{"formula": "AgNiAsCl", "sg": "R3m", "case": "at 10 GPa", "xc": "r2SCAN", "electronic density of states near the Fermi level (within about 0.2 eV) [states/eV per atom]": 0.518, "mean carrier speed at the Fermi energy [10⁵ m/s]": 3.436}
{"formula": "Zr3Si3N8", "sg": "R3", "case": "on the lattice of Ge3Si3N8", "xc": "HSE06@PBE", "calculated Eg [eV]": 3.0}